Simulation summary

compound	space group	case	theory	result
HfZr2	P6/mmm	(11-20) surface, 9.9 Å film	r²SCAN	average distance from each atom to its closest neighbor 2.952 Å; height difference between the highest and lowest nuclei in the film 7.484 Å; shortest interatomic distance 2.868 Å
TeSe2	No. 5	2D sheet, 2 layers	HSE06+D3	average distance from each atom to its closest neighbor 2.427 Å; vertical distance between the top and bottom atoms 5.974 Å; average layer spacing d_avg 4.197 Å
Pt3In(100)	No. 139	4.1 Å film	r²SCAN	average distance from each atom to its closest neighbor 2.738 Å; height difference between the highest and lowest nuclei in the film 2.418 Å; shortest interatomic distance 2.717 Å
ScAl2	P6/mmm	(11-20) surface, 8.9 Å film	r²SCAN	average distance from each atom to its closest neighbor 2.737 Å; height difference between the highest and lowest nuclei in the film 6.929 Å; shortest interatomic distance 2.582 Å
GaAl2Sb3(010)	No. 9	13.0 Å film	HSE06	average distance from each atom to its closest neighbor 2.651 Å; height difference between the highest and lowest nuclei in the film 11.43 Å; shortest interatomic distance 2.632 Å
Au3Sn2Bi(010)	No. 11	8.4 Å film	r²SCAN	average distance from each atom to its closest neighbor 2.798 Å; height difference between the highest and lowest nuclei in the film 6.891 Å; shortest interatomic distance 2.720 Å
CoSi	Pnma	(100) surface, 5.3 Å film	r²SCAN	average distance from each atom to its closest neighbor 2.315 Å; height difference between the highest and lowest nuclei in the film 4.590 Å; shortest interatomic distance 2.291 Å
HgPtCl6	C2/m	sheet, 2 layers	HSE06+D3	average distance from each atom to its closest neighbor 2.349 Å; vertical distance between the top and bottom atoms 8.633 Å; average layer spacing d_avg 5.379 Å
NaAcTe2(11-20)	No. 166	9.4 Å film	HSE06	average distance from each atom to its closest neighbor 3.160 Å; height difference between the highest and lowest nuclei in the film 7.314 Å; shortest interatomic distance 3.114 Å
Sc2Te	-	(100)-cut slab, about 8 Å thick, with Hf for the outermost Sc	PBEsol	average distance from each atom to its closest neighbor 2.932 Å; vertical distance between the top and bottom atoms 5.336 Å; nearest-neighbor distance between a substituted site and the rest of the film 2.922 Å
Pt4In	Imma	(001) surface, 20.8 Å film	r²SCAN	average distance from each atom to its closest neighbor 2.699 Å; height difference between the highest and lowest nuclei in the film 19.26 Å; shortest interatomic distance 2.635 Å
Ir6Al2B	-	(111) film, about 9 Å thick (on the ordered crystal's own axes), with Ga for the outermost Al	PBEsol	average distance from each atom to its closest neighbor 2.183 Å; vertical distance between the top and bottom atoms 6.947 Å; nearest-neighbor distance between a substituted site and the rest of the film 2.780 Å
V2AlC	R3m	(11-20) surface, 4.3 Å film	r²SCAN	average distance from each atom to its closest neighbor 2.093 Å; height difference between the highest and lowest nuclei in the film 2.959 Å; shortest interatomic distance 1.891 Å
La2Ni2GeSi	P-6m2	(11-20) surface, 6.1 Å film	r²SCAN	average distance from each atom to its closest neighbor 2.540 Å; height difference between the highest and lowest nuclei in the film 4.250 Å; shortest interatomic distance 2.226 Å
Y3ScIn4	-	(110)-cut slab, about 10 Å thick, with Ga for the outermost In	PBEsol	average distance from each atom to its closest neighbor 3.061 Å; vertical distance between the top and bottom atoms 7.786 Å; nearest-neighbor distance between a substituted site and the rest of the film 2.928 Å
BaCaPb	Pnma	(100) surface, 8.8 Å film	r²SCAN	average distance from each atom to its closest neighbor 3.294 Å; height difference between the highest and lowest nuclei in the film 7.977 Å; shortest interatomic distance 3.075 Å